First-principles data

With TM, we obtain for In2Y4O9 [No. 8] (remark: doubtful: it includes the strain energy of another functional's geometry) a formation energy referenced to the C2/m phases of Y2O3 and In2O3 of 33.18 meV atom⁻¹.
With HSE06 hybrid DFT, we obtain for In4Y2O9 [No. 8] (remark: doubtful: it includes the strain energy of another functional's geometry) a formation energy referenced to the C2/m phases of Y2O3 and In2O3 of -7.334 meV atom⁻¹.